Computed values

A (11-20) slab of HfScSi (P63/mmc, hexagonal) (film 4.7 angstroms in thickness) was studied in RPBE, where its near-Fermi-level density of states (DOS, window half-width ≈ 0.2 eV) equals 1.211 states/eV per atom.

Zn3MgSi4O12 (C2, monoclinic) was studied in rigid-ion Morse (force field), where its Debye temperature derived from elastic moduli equals 538.5 K.

Within r²SCAN+rVV10, a 2D form of 2H-WTe2 (thickness of 2 layers) is found to have a CBM effective mass of 0.30 mₑ.

Within PET-OMat-S (machine-learned potential), CoMnS2 (P-3m1, trigonal) is found to have a single-crystal elastic constant C44 of 41.54 GPa, a Voigt-Reuss-Hill Poisson ratio ν_VRH of 0.174, a longitudinal sound speed in the polycrystalline material of 4.750 km s⁻¹, an isotropic aggregate VS of 2.983 km s⁻¹ and a Debye temperature derived from elastic moduli of 406.1 K.

A (001) slab of TiGeO4 (I41/a, tetragonal) (film 10.2 angstroms in thickness) was studied in GGA-PBEsol, where its nearest-neighbor distance averaged over all atoms equals 1.835 Å, its vertical distance between the film's topmost and bottommost nuclei equals 9.544 Å and its closest atom–atom distance equals 1.777 Å.

A 2D form of InTe (P-6m2, hexagonal) (number of layers: 1) was studied in HSE06@PBE, where its EA equals 3.58 eV.

Within PBE+D3(BJ), neutral antisite S on the Se sublattice in ordered AlSe0.5S0.5 (R3m, rhombohedral) (28-atom supercell) is found to have a mean outward NN displacement Δr around the defect of -0.045 Å and a maximum change in position of a host atom of 0.053 Å.

Within DFT-LDA, NiCoGe2 (Pmn21, orthorhombic) is found to have a near-Fermi-level density of states (DOS, window half-width ≈ 0.2 eV) of 0.414 states/eV per atom.

Within SevenNet-l3i5 (machine-learned potential), a (010) slab of FeSb2 (Pnnm, orthorhombic) (film 16.1 angstroms in thickness) is found to have a surface energy of 0.71 J/m2.

Within optB88-vdW, a (100) film of HfSi (about 14 Å thick, with Zr for the outermost Hf) is found to have a near-Fermi-level density of states (DOS, window half-width ≈ 0.2 eV) of 0.613 states/eV per atom.

cubic perovskite NaSbO3 was studied in DFT-LDA, where its a-axis lattice constant equals 3.894 Å, its theoretical density equals 5.420 g/cm3, its nearest-neighbor distance averaged over all atoms equals 2.108 Å and its average distance d_avg from Sb to the 6 nearest atoms equals 1.947 Å. Measurements on NaSbO3 (brizziite, R-3) find a density of 4.95 g/cm³ (calculated from X-ray cell).

A (11-20) slab of VNbN2 (P3m1, trigonal) (film 7.7 angstroms in thickness) was studied in GGA-PBE, where its electron work function equals 3.67 eV.

Within r²SCAN+rVV10, a (11-20) slab of AlGaNAs (R3m, rhombohedral) (film 5.3 angstroms in thickness) is found to have an ionisation energy of 5.05 eV.

Within GGA-PBEsol, a (001) slab of SnCdNa2S4 (I-42m, tetragonal) (film 13.1 angstroms in thickness) is found to have a calculated direct band gap of 0.720 eV.

A neutral vanadium vacancy in V4ScN5 (P4/mmm, tetragonal) (relative to the pure elements, supercell of 30 atoms) was studied in GGA-PBE, where its E_f equals 3.25 eV.

Within PBE+D3(BJ), a sheet of BiSbS3 (R3m) (1 layer) (remark: doubtful) is found to have an EA of 5.23 eV.

A (010) slab of Ge4SSeTe2 (Cm, monoclinic) (film 10.0 angstroms in thickness) was studied in HSE06@PBE, where its calculated direct band gap equals 1.131 eV.

Within vdW-DF-C09, neutral antisite P on the Li sublattice in Cu2LiP2 (I4/mmm, tetragonal) (relative to the pure elements, supercell of 25 atoms) (remark: doubtful: it includes the strain energy of another functional's geometry) is found to have an E_f of 3.21 eV.

Ag2NiSn (Pmn21) was studied in SevenNet-l3i5 (machine-learned potential), where its formation energy per atom equals 0.01 eV per atom.

SnGeSb4Te8 (C2/m, monoclinic) was studied in DFT-LDA (remark: doubtful: it includes the strain energy of another functional's geometry), where its formation energy per atom equals -0.14 eV per atom.

Zn3Cd2HgS6 (P1) was studied in GGA-PBE, where its calculated band gap equals 1.13 eV.

Within GGA-PBE, ZnSr2S3 (Pnma, orthorhombic) is found to have a formation energy per atom of -1.66 eV per atom.

Within GGA-PBEsol, a neutral Si vacancy (site 2 of 2) in ZrHfSi2O8 (I-4m2, tetragonal) (36-atom supercell) is found to have a mean outward NN displacement Δr around the defect of 0.050 Å and a maximum change in position of a host atom of 0.081 Å.

Within RPBE, a (110) slab of NbTaHf2C4 (P4/mmm, tetragonal) (film 6.8 angstroms in thickness) is found to have a calculated band gap of 0.00 eV.